Relaxed structures from a DFT study of these cases:
- C on O's site with added F near the interface of amorphous SiO2 on amorphous InGaZnO4
- C on O's site near the interface of amorphous SiO2 on amorphous InGaZnO4

They can include metastable forms and reference structures, such as a clean host or a free molecule. Learned potentials proposed many of the starting structures, and made any amorphous part.

A periodic cell (CFGa20In20O149Si35Zn20, charge +1), relaxed in r2SCAN:
246
Lattice="11 0 0 0 11 0 0 0 26.3236" pbc="T T T"
O 4.774 10.268 0.043
Si 9.344 10.039 0.126
O 7.65 9.932 0.175
O 6.751 1.858 0.358
O 9.803 0.505 0.468
O 4.661 3.717 0.548
O 1.543 7.455 0.511
Zn 8.871 2.104 0.567
Zn 0.457 5.744 0.606
Ga 6.309 0.133 0.701
O 2.17 2.491 0.726
O 2.136 10.42 0.809
In 5.387 5.772 0.862
O 9.544 5.984 0.98
O 6.588 7.468 1.165
O 10.001 8.991 1.21
In 8.595 7.519 1.853
Ga 0.925 8.658 1.912
Zn 3.004 3.849 1.968
In 1.935 0.976 2.19
O 9.085 3.148 2.163
O 1.076 4.694 2.22
O 6.093 10.724 2.461
O 4.315 5.366 2.638
Zn 4.672 9.302 2.653
O 2.771 8.399 2.803
Ga 10.703 3.555 2.871
O 6.027 2.767 3.046
O 0.026 7.423 3.107
O 0.794 10.189 3.147
O 3.568 10.882 3.309
O 0.519 1.983 3.371
Zn 7.91 2.384 3.446
O 3.19 2.497 3.443
Ga 5.583 4.428 3.681
Zn 3.707 6.934 3.719
O 8.169 8.433 3.663
Zn 7.455 10.195 3.786
O 7.038 5.526 3.929
Zn 0.804 5.837 3.946
In 5.1 1.151 3.955
Ga 2.328 9.771 4.119
O 8.644 0.672 4.168
O 5.178 8.161 4.25
O 10.337 4.465 4.499
In 10.704 0.506 4.63
Zn 6.858 7.312 4.83
In 9.959 8.089 4.777
O 2.478 6.084 4.965
Ga 2.608 2.151 5.158
O 6.235 10.819 5.242
O 1.809 0.502 5.415
O 7.353 2.847 5.367
O 4.796 4.436 5.358
In 8.295 4.803 5.499
O 2.75 8.956 5.681
O 10.532 9.759 5.781
O 4.322 1.801 5.916
O 8.602 6.868 5.881
Zn 5.075 9.334 5.928
O 0.232 6.897 6.048
Zn 10.884 3.56 6.209
In 7.993 1.024 6.298
O 10.169 1.747 6.299
O 1.915 3.499 6.31
Ga 3.259 4.912 6.264
Ga 1.937 7.462 6.433
Ga 5.734 3.268 6.528
O 6.172 7.953 6.97
O 6.885 4.557 7.249
O 9.592 4.67 7.289
In 2.045 10.439 7.25
Ga 10.011 6.543 7.44
O 3.144 6.375 7.455
O 6.211 1.673 7.585
O 4.263 10.082 7.633
O 8.16 10.412 7.633
Ga 4.541 0.902 7.709
Zn 10.071 9.7 7.671
O 4.062 3.833 7.819
Zn 4.906 7 8.044
O 1.501 8.553 7.998
Ga 7.508 8.704 8.004
O 2.78 1.249 8.259
Zn 10.439 1.598 8.314
O 9.222 8.003 8.312
Ga 2.392 3.034 8.359
O 8.587 2.136 8.454
Ga 8.07 3.957 8.524
O 0.36 10.911 8.474
O 0.411 6.083 8.725
O 0.605 3.167 8.858
Ga 6.977 1.399 9.33
O 6.033 5.857 9.35
In 2.043 7.151 9.441
Zn 4.957 3.829 9.576
O 5.062 0.758 9.72
Ga 10.787 4.636 9.652
O 4.062 7.754 9.685
O 6.816 8.959 9.741
O 6.728 3.254 9.855
O 8.966 4.933 9.871
In 4.763 9.679 9.899
Zn 0.913 9.9 10.123
O 3.194 3.219 10.212
C 6.279 6.272 10.513
F 3.142 5.776 10.812
O 2.797 10.275 10.81
O 7.638 0.694 10.885
O 10.272 10.523 10.905
In 3.197 1.272 10.954
In 8.366 9.68 10.994
O 1.291 8.197 11.134
Ga 8.084 5.932 11.223
O 0.465 5.054 11.341
O 9.71 2.646 11.445
Ga 4.679 6.903 11.502
Zn 2.131 4.067 11.581
O 9.055 7.413 11.732
In 7.676 2.681 11.802
Ga 10.559 1.074 11.878
O 1.278 1.849 11.927
O 4.707 8.706 12.105
O 5.648 2.588 12.314
In 0.155 7.014 12.42
O 7.616 4.692 12.551
Zn 10.424 3.982 12.664
In 2.651 9.128 12.806
O 7.583 9.569 12.931
O 3.561 1.194 13.057
O 4.488 5.8 13.095
O 9.894 0.208 13.445
O 2.162 6.989 13.406
Si 5.063 1.636 13.534
O 2.373 4.255 13.485
Zn 8.534 7.999 13.636
Ga 5.733 9.322 13.611
O 5.899 0.243 13.68
O 10.197 5.63 13.692
O 10.441 8.545 13.742
Zn 7.882 0.306 13.83
O 1.336 10.414 13.782
In 5.959 4.312 13.883
Si 3.038 5.7 13.921
In 1.845 2.081 14.033
O 8.153 2.215 14.042
O 10.797 2.781 14.153
Si 10.812 10.055 14.183
O 6.568 7.818 14.394
O 4.022 9.311 14.557
O 5.056 2.654 14.758
Si 9.409 2.657 15.005
Si 9.718 5.57 15.239
O 8.604 6.771 15.421
O 6.333 5.373 15.532
O 3.365 5.721 15.502
O 9.043 4.143 15.556
Si 6.94 6.82 15.631
O 10.361 10.172 15.744
O 2.068 2.107 16.003
Si 4.001 9.767 16.134
O 10.995 5.804 16.172
O 9.659 1.669 16.255
O 5.355 10.634 16.297
O 2.696 10.608 16.541
O 7.868 10.844 16.459
Si 9.466 0.123 16.692
Si 3.551 5.171 17.026
O 6.582 7.491 17.047
O 4.373 3.805 17.057
O 4.148 8.528 17.141
Si 2.427 1.095 17.179
Si 6.483 0.242 17.261
O 6.279 1.84 17.379
O 2.053 4.98 17.634
Si 0.555 5.584 17.665
Si 4.944 2.598 17.94
Si 5.201 7.566 17.902
O 3.757 1.498 18.031
O 4.407 6.17 17.979
O 1.218 1.026 18.247
O 9.872 10.852 18.218
O 0.59 7.066 18.318
O 10.549 4.623 18.498
O 6.452 10.588 18.741
Si 10.88 0.786 19.092
O 10.024 2.141 19.325
O 5.706 8.131 19.34
O 5.376 3.166 19.399
O 2.629 8.164 19.652
Si 10.317 3.654 19.774
Si 1.183 7.437 19.761
Si 5.873 9.651 19.924
O 3.125 4.021 20.407
O 4.362 10.027 20.39
O 0.255 0.089 20.489
O 0.185 8.449 20.529
O 1.375 6.073 20.596
O 0.653 3.567 20.663
Si 4.708 3.895 20.66
O 9.114 4.211 20.727
O 5.232 5.418 20.869
Si 3.347 8.889 20.921
Si 1.792 4.6 21.084
O 6.769 9.784 21.254
Si 0.611 9.783 21.359
O 2.184 9.657 21.742
O 4.064 7.72 21.806
O 4.981 3.039 22.002
Si 5.013 6.441 22.1
Si 8.836 3.984 22.304
O 6.497 6.954 22.446
O 7.558 3.038 22.526
O 1.947 4.693 22.681
O 10.823 9.855 22.744
O 6.083 0.839 22.84
Si 6.759 10.368 22.787
O 8.915 8.035 22.871
Si 6.119 2.436 22.972
O 10.182 3.424 22.999
O 8.547 5.402 23.111
O 8.328 10.596 23.163
Si 7.86 6.891 23.264
O 4.381 5.579 23.351
Si 9.446 9.472 23.444
O 6.061 9.372 23.83
Si 2.928 5.054 23.895
O 5.781 2.883 24.495
Si 10.596 3.402 24.572
O 2.338 6.339 24.704
O 0.765 2.314 24.807
O 2.978 3.696 24.796
O 7.577 6.939 24.872
O 9.74 9.383 25.023
O 3.027 0.914 25.127
O 2.827 9.074 25.067
O 10.93 4.883 25.191
O 9.154 3.122 25.304
Si 2.27 2.355 25.427
In 8.723 5.226 25.601
In 6.162 8.451 25.628
Si 2.735 7.561 25.691
Si 3.17 10.459 25.885
Si 5.968 3.183 26.07
O 4.291 7.261 26.16
O 6.896 4.526 26.301

A periodic cell (CFGa20In20O149Si35Zn20, charge +3), relaxed in r2SCAN:
246
Lattice="11 0 0 0 11 0 0 0 26.3236" pbc="T T T"
O 6.887 4.543 0.014
Si 9.344 10.09 0.121
O 7.646 9.962 0.199
O 4.706 10.267 0.165
O 6.74 1.898 0.443
O 9.798 0.549 0.502
Zn 0.475 5.793 0.526
O 1.564 7.479 0.531
Zn 8.882 2.151 0.587
O 4.644 3.758 0.588
Ga 6.292 0.157 0.684
O 2.138 2.503 0.74
O 2.049 10.389 0.847
In 5.395 5.809 0.871
O 9.573 6.042 0.968
O 6.596 7.503 1.184
O 10.026 9.048 1.203
In 8.613 7.574 1.828
Zn 3.041 3.884 1.928
Ga 0.936 8.763 1.861
O 9.146 3.3 2.123
In 1.907 1.017 2.193
O 1.143 4.784 2.182
O 6.073 10.82 2.466
Zn 4.63 9.404 2.572
O 4.324 5.467 2.67
Ga 10.764 3.671 2.839
O 2.754 8.479 2.828
O 6.023 2.929 3.101
O 0.059 7.537 3.128
O 0.755 10.265 3.223
O 3.536 10.964 3.33
O 0.559 2.104 3.385
O 3.223 2.58 3.441
Zn 7.899 2.588 3.354
O 8.196 8.547 3.625
Ga 5.594 4.591 3.733
Zn 3.715 7.025 3.724
Zn 7.521 10.332 3.693
Zn 0.921 5.963 3.826
In 5.095 1.252 3.893
O 7.077 5.67 3.928
O 8.635 0.89 4.034
Ga 2.318 9.828 4.132
O 5.159 8.292 4.222
O 10.452 4.613 4.484
In 10.691 0.656 4.613
Zn 6.897 7.47 4.738
In 9.999 8.258 4.758
O 2.475 6.212 5.03
Ga 2.611 2.246 5.142
O 6.31 10.96 5.207
O 7.412 3.107 5.382
O 4.843 4.673 5.445
In 8.462 4.949 5.389
O 1.771 0.627 5.46
O 2.66 9.098 5.759
Zn 5.146 9.426 5.848
O 10.003 10.039 5.761
O 4.366 1.945 5.873
O 8.705 6.957 5.88
In 7.999 1.152 6.116
Zn 10.937 3.705 6.222
O 0.252 7.331 6.224
O 10.109 1.924 6.27
O 1.949 3.579 6.334
Ga 3.252 5.022 6.353
Ga 5.783 3.422 6.494
Ga 2.02 7.545 6.49
O 6.37 8.079 6.803
O 6.878 4.785 7.338
O 9.621 4.806 7.314
In 2.13 10.59 7.291
O 6.334 1.897 7.5
Ga 9.994 6.725 7.458
O 4.397 10.197 7.514
Ga 4.681 1.046 7.606
O 3.02 6.425 7.576
Zn 10.07 9.921 7.68
Zn 6.086 6.441 7.784
O 7.992 10.745 7.795
O 4.091 3.942 7.876
Ga 7.532 8.925 7.959
O 2.926 1.333 8.252
Zn 10.494 1.773 8.258
O 9.225 8.255 8.287
O 0.385 0.079 8.41
Ga 2.43 3.091 8.392
O 1.803 8.799 8.376
O 8.66 2.266 8.593
Ga 8.056 4.003 8.578
O 0.315 6.327 8.848
O 0.637 3.335 8.857
Ga 7.267 1.032 9.072
O 5.306 0.763 9.509
In 2.164 7.074 9.47
Ga 10.748 4.795 9.639
In 4.817 9.699 9.617
Zn 4.922 3.858 9.664
C 5.505 6.828 9.652
O 4.455 7.575 9.703
O 6.81 9.012 9.673
O 6.714 3.572 9.92
O 8.899 5.095 9.854
Zn 1.001 9.779 10.011
O 3.18 3.205 10.249
O 3.063 10.32 10.682
O 7.755 0.54 10.791
F 3.245 5.761 10.828
O 5.897 6.332 10.79
O 10.344 10.337 10.837
In 3.621 1.303 10.917
In 8.392 9.482 11.085
Ga 7.852 5.778 11.246
O 1.601 8.162 11.281
O 9.614 2.562 11.415
O 0.451 4.995 11.367
In 7.523 2.497 11.6
Zn 1.832 3.638 11.609
Ga 10.503 0.975 11.732
O 8.664 7.335 11.675
O 1.263 1.682 11.861
O 5.459 2.06 12.067
Ga 4.276 6.694 12.194
O 4.678 8.492 12.243
O 7.631 4.484 12.53
Zn 10.183 3.964 12.615
In 0.551 6.873 12.567
In 2.848 9.583 12.761
O 3.5 0.801 13.095
O 7.616 9.432 13.06
O 4.681 5.213 13.248
O 9.821 0.122 13.331
O 2.564 6.496 13.283
Si 5.006 1.36 13.496
O 2.387 3.816 13.487
Zn 8.57 7.796 13.615
O 10.505 8.444 13.572
O 10.233 5.632 13.679
Ga 5.76 9.121 13.71
O 5.889 0.031 13.762
O 1.262 10.444 13.814
Zn 7.852 0.201 13.922
In 1.689 1.765 14.031
Si 3.186 5.125 14.005
O 8.022 2.177 14.065
O 10.714 2.702 14.057
Si 10.732 9.97 14.085
In 6.358 3.981 14.189
O 6.491 7.553 14.4
O 5.07 2.476 14.621
O 3.982 9.209 14.613
Si 9.371 2.573 14.955
Si 9.758 5.506 15.239
O 8.631 6.705 15.421
O 9.016 4.085 15.465
O 3.338 5.39 15.566
O 10.216 10.031 15.626
O 6.435 5.21 15.734
Si 6.96 6.697 15.705
O 2.135 1.942 15.961
O 9.643 1.558 16.169
O 0.037 5.655 16.174
Si 3.952 9.632 16.204
O 5.295 10.516 16.366
O 7.81 10.775 16.413
Si 9.416 0.017 16.637
O 2.635 10.451 16.615
O 4.373 3.619 17.133
Si 3.549 4.982 17.127
O 6.585 7.43 17.077
Si 2.404 0.969 17.2
O 4.123 8.366 17.168
Si 6.451 0.117 17.297
O 6.247 1.711 17.45
O 2.046 4.86 17.734
Si 0.548 5.469 17.705
Si 5.198 7.439 17.945
O 4.442 6.018 17.997
O 3.717 1.338 18.096
Si 4.911 2.431 18.058
O 9.85 10.767 18.149
O 1.15 0.996 18.207
O 0.551 6.967 18.311
O 10.507 4.518 18.497
O 6.487 10.436 18.756
Si 10.825 0.715 19.06
O 9.958 2.057 19.315
O 5.693 8.008 19.382
O 5.324 3.017 19.507
O 2.581 8.058 19.646
Si 10.271 3.562 19.788
Si 1.126 7.353 19.764
Si 5.851 9.541 19.947
O 4.325 9.932 20.338
O 0.21 0.007 20.441
O 3.085 3.98 20.441
O 0.134 8.377 20.52
O 1.286 5.989 20.604
O 0.612 3.477 20.674
Si 4.659 3.828 20.727
O 9.068 4.139 20.727
O 5.22 5.344 20.898
Si 3.302 8.812 20.897
Si 1.732 4.53 21.108
Si 0.57 9.718 21.334
O 6.706 9.722 21.296
O 2.144 9.595 21.708
O 4.025 7.659 21.799
O 4.896 3.014 22.099
Si 4.986 6.394 22.107
Si 8.789 3.958 22.309
O 6.456 6.938 22.468
O 7.496 3.038 22.557
O 1.899 4.656 22.707
O 10.79 9.829 22.722
Si 6.716 10.354 22.807
O 6.043 0.823 22.859
O 8.879 8.027 22.893
Si 6.073 2.416 23.021
O 10.139 3.396 22.999
O 8.526 5.39 23.099
O 8.289 10.586 23.163
Si 7.833 6.87 23.263
O 4.347 5.55 23.368
Si 9.416 9.471 23.438
Si 2.896 5.027 23.905
O 6.01 9.394 23.882
O 5.759 2.845 24.559
Si 10.562 3.396 24.564
O 2.322 6.314 24.738
O 0.726 2.304 24.823
O 2.955 3.675 24.819
O 7.56 6.919 24.879
O 9.724 9.429 25.021
O 2.811 9.074 25.085
O 2.979 0.894 25.181
O 10.906 4.88 25.176
O 9.119 3.136 25.307
Si 2.229 2.346 25.437
In 8.717 5.236 25.616
In 6.176 8.44 25.634
Si 2.739 7.554 25.692
Si 3.119 10.442 25.927
Si 5.954 3.204 26.114
O 4.298 7.272 26.159

A periodic cell (CFGa20In20O149Si35Zn20, charge +3), relaxed in r2SCAN:
246
Lattice="11 0 0 0 11 0 0 0 26.3236" pbc="T T T"
Si 9.364 10.102 0.131
O 4.776 10.281 0.102
O 7.669 9.958 0.22
O 6.762 1.897 0.426
O 9.806 0.558 0.536
O 1.599 7.476 0.526
Zn 8.89 2.162 0.585
O 4.68 3.746 0.591
Zn 0.484 5.797 0.561
Ga 6.323 0.159 0.732
O 2.197 2.507 0.751
In 5.412 5.802 0.875
O 2.129 10.396 0.859
O 9.574 6.048 0.968
O 6.582 7.518 1.181
O 10.06 9.04 1.185
In 8.603 7.599 1.789
Ga 0.985 8.743 1.869
Zn 3.069 3.867 1.969
O 9.136 3.281 2.148
In 1.981 1.01 2.211
O 1.149 4.756 2.196
O 6.107 10.789 2.509
O 4.352 5.421 2.684
Zn 4.709 9.353 2.678
Ga 10.771 3.634 2.842
O 2.827 8.448 2.851
O 0.115 7.508 3.11
O 6.052 2.845 3.16
O 0.811 10.221 3.217
O 0.555 2.049 3.344
Zn 7.919 2.521 3.377
O 3.59 10.937 3.363
O 3.24 2.543 3.496
O 8.216 8.515 3.616
Ga 5.607 4.516 3.759
Zn 0.93 5.925 3.847
Zn 3.763 6.983 3.759
Zn 7.533 10.288 3.771
O 7.077 5.615 3.928
In 5.13 1.198 4.019
O 8.623 0.864 4.11
Ga 2.366 9.804 4.151
O 5.211 8.234 4.317
O 10.432 4.584 4.478
In 10.704 0.599 4.581
In 10.027 8.201 4.727
Zn 6.94 7.423 4.782
O 2.488 6.173 5.041
Ga 2.634 2.172 5.199
O 6.335 10.882 5.299
O 4.856 4.578 5.447
In 8.428 4.904 5.387
O 1.783 0.545 5.47
O 7.359 3.067 5.554
O 10.043 9.976 5.736
O 8.702 6.935 5.844
O 2.778 9.06 5.765
O 4.344 1.822 5.998
Zn 5.17 9.368 5.999
In 8.016 1.132 6.217
O 10.19 1.866 6.222
Zn 10.929 3.671 6.188
O 0.29 7.251 6.183
O 1.924 3.546 6.292
Ga 3.255 4.943 6.31
Ga 2.067 7.519 6.504
Ga 5.714 3.39 6.684
O 6.306 8.011 6.984
O 9.56 4.784 7.281
In 2.149 10.496 7.298
Ga 10.004 6.683 7.422
O 6.713 4.821 7.518
O 3.307 6.455 7.508
Zn 9.981 9.874 7.645
O 6.28 1.77 7.675
Zn 5.513 6.383 7.749
O 4.398 10.118 7.746
Ga 4.632 0.962 7.824
O 4.075 3.908 7.823
O 8.037 10.697 7.905
Ga 7.491 8.854 8.101
Zn 10.612 1.692 8.172
O 1.785 8.623 8.248
O 2.809 1.272 8.331
O 9.216 8.169 8.313
O 8.779 2.285 8.393
Ga 2.523 3.101 8.41
O 0.384 10.934 8.415
Ga 8.076 4.031 8.547
O 0.422 6.157 8.706
O 0.717 3.225 8.833
Ga 7.431 1.231 9.165
In 2.218 6.973 9.417
Ga 10.863 4.668 9.6
O 4.877 7.256 9.618
O 4.964 0.835 9.844
O 6.82 9.092 9.835
O 6.918 3.147 9.896
O 9.057 4.91 9.903
Zn 0.864 9.594 9.932
In 4.813 9.686 9.925
O 6.743 6.213 10.009
Zn 5.113 2.91 10.292
O 3.206 3.094 10.298
C 5.695 6.745 10.465
F 3.188 5.75 10.746
O 2.836 10.028 10.697
In 2.871 1.074 10.79
O 7.761 0.634 10.883
O 10.301 10.305 10.851
O 1.359 8.027 11.115
Ga 8.169 5.791 11.248
In 8.368 9.598 11.157
O 0.54 4.995 11.311
O 9.741 2.577 11.448
Zn 2.32 4.165 11.585
O 8.967 7.369 11.725
Ga 10.456 0.911 11.764
In 7.737 2.613 11.812
O 1.162 1.624 11.9
O 4.696 8.663 12.145
O 5.631 2.534 12.267
Ga 5.238 6.848 12.419
In 0.213 6.891 12.4
O 7.407 4.705 12.498
Zn 10.669 3.832 12.633
In 2.614 9.011 12.756
O 3.496 1.046 12.882
O 4.428 5.418 13.206
O 7.562 9.438 13.179
O 9.807 0.08 13.371
Si 4.952 1.515 13.399
O 2.194 6.862 13.413
O 5.899 0.209 13.546
O 2.206 4.133 13.505
O 10.166 5.54 13.628
Zn 8.644 7.915 13.64
Ga 5.666 9.362 13.64
O 10.524 8.46 13.706
O 1.321 10.377 13.757
In 1.778 1.816 13.985
O 8.071 2.201 14.048
In 6.008 4.017 14.027
Si 2.942 5.521 13.986
O 6.211 7.402 14.032
Zn 7.846 0.241 14.058
O 10.76 2.666 14.146
Si 10.791 9.997 14.144
O 3.986 9.256 14.556
O 4.891 2.444 14.69
Si 9.377 2.625 14.987
Si 9.657 5.532 15.171
O 8.448 6.713 15.212
Si 6.773 6.666 15.443
O 8.989 4.113 15.507
O 3.275 5.649 15.542
O 6.314 5.178 15.602
O 10.307 10.137 15.693
O 2.028 2.077 15.937
Si 3.931 9.742 16.133
O 9.608 1.64 16.235
O 10.859 5.834 16.174
O 5.326 10.568 16.238
O 7.818 10.851 16.338
O 2.629 10.602 16.469
Si 9.43 0.092 16.665
O 6.383 7.561 16.707
Si 2.355 1.077 17.14
O 4.279 3.749 17.072
Si 3.468 5.124 17.07
Si 6.434 0.221 17.209
O 4.021 8.533 17.174
O 6.192 1.812 17.323
O 1.96 4.983 17.651
Si 0.449 5.573 17.671
Si 5.146 7.558 17.802
O 4.4 6.141 17.928
O 3.683 1.438 18.014
Si 4.866 2.545 17.956
O 1.118 1.004 18.166
O 9.792 10.82 18.191
O 0.477 7.043 18.335
O 10.467 4.573 18.478
O 6.471 10.566 18.676
Si 10.815 0.757 19.071
O 5.805 8.093 19.182
O 9.963 2.107 19.321
O 5.315 3.098 19.407
O 2.575 8.071 19.625
Si 10.278 3.617 19.779
Si 1.109 7.392 19.773
Si 5.883 9.599 19.845
O 4.344 9.931 20.231
O 0.238 0.056 20.445
O 3.111 4.048 20.415
O 0.148 8.431 20.544
O 0.641 3.516 20.629
O 1.277 6.027 20.605
Si 4.691 3.875 20.673
O 9.098 4.191 20.746
Si 3.33 8.835 20.848
O 5.267 5.383 20.852
Si 1.751 4.569 21.091
O 6.721 9.754 21.207
Si 0.611 9.769 21.342
O 4.091 7.696 21.733
O 2.197 9.639 21.674
O 4.959 3.035 22.025
Si 5.028 6.418 22.074
Si 8.828 3.987 22.328
O 6.501 6.943 22.452
O 7.539 3.058 22.566
O 1.917 4.662 22.69
O 10.849 9.866 22.74
Si 6.756 10.367 22.737
O 6.077 0.835 22.799
O 8.925 8.049 22.889
Si 6.105 2.428 22.987
O 10.182 3.424 23.008
O 8.56 5.414 23.131
O 8.334 10.608 23.062
O 4.361 5.571 23.316
Si 7.867 6.904 23.272
Si 9.451 9.505 23.418
O 6.089 9.389 23.819
Si 2.918 5.048 23.885
O 5.766 2.834 24.529
Si 10.603 3.415 24.578
O 2.344 6.344 24.699
O 0.766 2.326 24.84
O 2.986 3.703 24.811
O 7.583 6.963 24.883
O 9.723 9.489 25.005
O 2.847 9.088 25.083
O 3.017 0.912 25.177
O 10.941 4.899 25.191
O 9.157 3.148 25.311
Si 2.275 2.367 25.447
In 8.737 5.252 25.602
In 6.172 8.476 25.617
Si 2.766 7.563 25.679
Si 3.174 10.458 25.921
Si 5.974 3.199 26.087
O 4.324 7.261 26.132
O 6.898 4.549 26.289

A periodic cell (CFGa20In20O149Si35Zn20, charge +3), relaxed in r2SCAN:
246
Lattice="11 0 0 0 11 0 0 0 26.3236" pbc="T T T"
Si 9.358 10.086 0.142
O 4.749 10.241 0.128
O 7.663 9.95 0.217
O 6.751 1.871 0.419
O 1.586 7.431 0.519
O 9.808 0.534 0.577
Zn 8.864 2.133 0.601
O 4.677 3.72 0.591
Zn 0.472 5.75 0.578
Ga 6.306 0.136 0.724
O 2.174 2.466 0.742
O 2.08 10.356 0.813
In 5.426 5.778 0.88
O 9.56 5.983 0.995
O 6.617 7.482 1.179
O 10.047 9.002 1.177
In 8.63 7.559 1.825
Zn 3.047 3.837 1.944
Ga 0.957 8.706 1.853
In 1.882 0.958 2.168
O 9.116 3.163 2.223
O 1.107 4.695 2.209
O 6.076 10.776 2.499
Zn 4.638 9.358 2.613
O 4.331 5.396 2.661
O 2.767 8.436 2.822
Ga 10.75 3.569 2.882
O 0.059 7.458 3.085
O 6.052 2.82 3.178
O 0.765 10.219 3.166
O 3.515 10.931 3.299
O 0.581 2.022 3.452
Zn 7.902 2.414 3.47
O 3.243 2.565 3.48
Ga 5.567 4.489 3.742
Zn 3.721 6.971 3.701
O 8.225 8.509 3.652
Zn 7.432 10.244 3.818
O 7.039 5.587 3.914
Zn 0.867 5.877 3.859
In 5.053 1.183 3.97
Ga 2.304 9.798 4.13
O 8.607 0.748 4.235
O 5.179 8.214 4.233
O 10.402 4.498 4.52
In 10.685 0.539 4.655
Zn 6.901 7.4 4.74
In 10.029 8.132 4.754
O 2.472 6.123 4.966
Ga 2.557 2.167 5.134
In 8.411 4.866 5.341
O 6.198 10.876 5.276
O 1.8 0.518 5.451
O 4.824 4.613 5.459
O 7.338 3.035 5.559
O 2.751 9.007 5.709
O 8.664 6.886 5.838
O 10.582 9.787 5.797
Zn 5.074 9.33 5.93
O 4.285 1.858 5.957
O 0.276 6.99 6.121
In 7.942 1.104 6.33
O 10.132 1.766 6.337
O 1.865 3.494 6.314
Zn 10.851 3.569 6.268
Ga 3.158 4.894 6.252
Ga 2.013 7.48 6.448
Ga 5.655 3.326 6.604
O 6.237 7.938 6.893
O 9.453 4.69 7.293
In 2.041 10.445 7.263
Zn 5.364 6.314 7.424
O 3.266 6.39 7.437
Ga 9.986 6.57 7.416
O 6.596 4.771 7.535
O 6.18 1.74 7.623
Zn 10.012 9.755 7.641
O 8.136 10.439 7.585
Ga 4.549 0.892 7.72
O 4.311 10.05 7.677
O 4.002 3.856 7.836
Ga 7.514 8.73 7.972
O 1.709 8.542 8.148
O 2.79 1.213 8.342
Zn 10.399 1.583 8.329
O 9.221 8.03 8.299
Ga 2.399 3.017 8.416
O 8.54 2.175 8.496
Ga 7.989 3.982 8.54
O 0.352 10.886 8.479
O 0.368 6.039 8.702
O 0.576 3.159 8.842
Ga 6.906 1.433 9.388
In 2.1 6.96 9.385
Zn 4.931 4.185 9.642
Ga 10.73 4.61 9.646
O 4.723 7.229 9.586
O 5.097 0.688 9.73
O 6.868 9.017 9.716
In 4.845 9.564 9.829
O 6.678 3.29 9.914
O 8.889 4.986 9.88
C 5.348 6.221 10.012
Zn 0.896 9.718 10.027
O 3.223 3.173 10.223
O 2.934 10.088 10.731
In 3.18 1.163 10.82
F 2.996 5.746 10.768
O 7.649 0.683 10.917
O 10.279 10.402 10.889
O 6.236 6.454 11.01
O 1.361 8.092 11.088
In 8.338 9.67 11.071
O 0.425 4.995 11.329
Ga 8.126 5.827 11.339
O 9.715 2.612 11.438
Zn 2.152 4.029 11.548
O 8.993 7.379 11.733
Ga 10.541 1 11.797
In 7.684 2.661 11.796
O 1.272 1.712 11.857
O 4.801 8.603 12.153
O 5.698 2.598 12.433
In 0.249 6.928 12.397
O 7.633 4.66 12.64
Ga 5.322 6.9 12.649
Zn 10.495 3.913 12.685
In 2.681 9.041 12.74
O 3.571 1.069 12.929
O 7.614 9.483 13.126
O 4.512 5.418 13.228
O 9.888 0.163 13.403
O 2.261 6.876 13.379
Si 5.008 1.558 13.501
O 2.26 4.141 13.472
O 5.964 0.25 13.62
Zn 8.692 7.962 13.638
Ga 5.738 9.429 13.643
O 10.238 5.616 13.691
O 10.564 8.509 13.69
O 1.379 10.401 13.729
Zn 7.929 0.293 14.006
In 1.831 1.906 13.972
Si 2.997 5.52 13.957
O 8.101 2.248 14.133
O 10.783 2.712 14.146
In 6.145 3.945 14.148
O 6.326 7.477 14.138
Si 10.853 10.039 14.143
O 4.05 9.278 14.538
O 4.897 2.439 14.822
Si 9.429 2.656 15.041
Si 9.727 5.581 15.226
O 8.529 6.767 15.276
O 3.292 5.638 15.528
Si 6.872 6.701 15.536
O 9.065 4.155 15.563
O 6.377 5.222 15.641
O 10.368 10.156 15.695
O 2.029 2.093 15.941
Si 3.986 9.759 16.123
O 10.936 5.874 16.215
O 9.682 1.657 16.272
O 5.388 10.566 16.253
O 2.684 10.623 16.445
O 7.88 10.86 16.377
Si 9.49 0.101 16.679
O 6.459 7.576 16.802
Si 2.397 1.09 17.129
O 4.337 3.772 17.086
Si 3.505 5.134 17.063
Si 6.49 0.225 17.23
O 4.061 8.539 17.154
O 6.249 1.817 17.345
O 2.01 4.985 17.673
Si 0.506 5.586 17.709
Si 5.169 7.575 17.832
O 4.423 6.159 17.925
O 3.729 1.451 17.995
Si 4.914 2.554 17.956
O 1.182 0.998 18.18
O 9.861 10.809 18.202
O 0.53 7.053 18.377
O 10.51 4.584 18.497
O 6.492 10.57 18.701
Si 10.875 0.754 19.079
O 5.787 8.108 19.229
O 10.014 2.102 19.317
O 5.352 3.099 19.415
O 2.615 8.095 19.664
Si 10.308 3.613 19.785
Si 1.156 7.404 19.814
Si 5.899 9.616 19.877
O 4.37 9.961 20.292
O 3.131 4.036 20.403
O 0.292 0.062 20.461
O 0.66 3.522 20.65
O 1.329 6.035 20.64
O 0.186 8.434 20.584
Si 4.708 3.872 20.673
O 9.112 4.172 20.743
O 5.274 5.384 20.864
Si 3.362 8.85 20.897
Si 1.783 4.563 21.099
O 6.752 9.75 21.232
Si 0.643 9.78 21.372
O 2.224 9.644 21.727
O 4.112 7.698 21.777
O 4.962 3.028 22.026
Si 5.046 6.413 22.094
Si 8.836 3.975 22.324
O 6.523 6.938 22.46
O 7.539 3.06 22.566
O 1.956 4.628 22.697
O 6.082 0.829 22.807
O 10.858 9.889 22.756
Si 6.767 10.364 22.759
O 8.943 8.053 22.897
Si 6.108 2.422 22.986
O 10.177 3.397 23.016
O 8.585 5.409 23.122
O 8.342 10.613 23.093
O 4.392 5.552 23.337
Si 7.893 6.897 23.27
Si 9.464 9.511 23.431
O 6.094 9.389 23.843
Si 2.949 5.012 23.894
O 5.765 2.826 24.526
Si 10.6 3.386 24.584
O 2.366 6.296 24.714
O 0.767 2.295 24.827
O 3.001 3.66 24.815
O 7.607 6.945 24.882
O 9.736 9.489 25.016
O 2.85 9.041 25.071
O 3.018 0.875 25.166
O 10.939 4.872 25.193
O 9.162 3.118 25.332
Si 2.273 2.328 25.434
In 8.738 5.229 25.602
In 6.192 8.446 25.626
Si 2.769 7.523 25.687
Si 3.157 10.417 25.907
Si 5.969 3.178 26.085
O 4.328 7.243 26.158
O 6.9 4.522 26.291
